First-principles data

| compound | space group | case | functional | remark | electron affinity [eV] |
|---|---|---|---|---|---|
| BaPo | Fm-3m | (110) surface, 7.5 Å film | DFT-HSE06 | - | 2.54 |
| Al$_{3}$BNP$_{3}$(010) slab | Cm | 8.7 Å film | DFT (LDA) | - | 4.65 |
| PbBi$_{2}$S$_{4}$ | R-3m | 2D slab, 2 layers | SCAN | - | 5.24 |
| CsVCl$_{6}$(110) slab | F-43m | 14.2 Å film | DFT-r2SCAN | - | 6.34 |
| AcLaS$_{4}$ | - | thin film exposing the (010) face, about 8 Å thick (on the ordered crystal's own axes) | DFT-HSE06 | - | 2.45 |
| K$_{2}$CdSnS$_{4}$(100) slab | I-4 | 10.9 Å film | HISS | - | 3.41 |
| InGaWO$_{6}$(100) slab | P-42$_{1}$m | 9.4 Å film | DFT-HSE06 | - | 5.34 |
| In2PAs | Pca21 | (110) surface, 10.3 Å film | DFT-PBEsol | - | 4.46 |
| RbMgBi(100) slab | P4/nmm | 4.9 Å film | DFT (LDA) | - | 2.35 |
| ordered In$_{0.8}$Al$_{0.2}$As$_{0.6}$Sb$_{0.4}$(11-20) slab | R3m | 6.5 Å film | HSE12 | doubtful: this k-mesh is coarse for a metal | 4.31 |
| ordered Na$_{0.5}$Li$_{0.5}$O(11-20) slab | P6$_{3}$/mmc | 8.2 Å film | r2SCAN+D4 | - | 1.71 |
| CaS$_{2}$C$_{2}$O$_{6}$F$_{6}$ | R-3 | 2D slab, 1 layer | rVV10 | doubtful: two programs disagree under rVV10 | 1.76 |
| Ca$_{2}$MnBr$_{6}$ | - | 2D slab | DFT (LDA) | - | 4.64 |
| ordered In$_{0.2}$Al$_{0.8}$As$_{0.4}$Sb$_{0.6}$(010) slab | Cm | 6.4 Å film | HSE12 | - | 4.61 |
| SrInAlTe$_{4}$(100) slab | P4/nbm | 12.4 Å film | DFT-PBEsol | - | 4.38 |
| wolframite-type magnesium wolframate(001) slab | P2/c | 4.9 Å film | PBE0@PBE | - | 2.32 |